| Formula | Symmetry | Case | Theory | Atomic volume [Å^3/atom] |
|---|---|---|---|---|
| tantalum aluminum carbide Ta₂Al₃C₄ | P6₃/mmc | (112̄0) in-plane biaxial strain of +1% | GGA-PBEsol | 11.2 |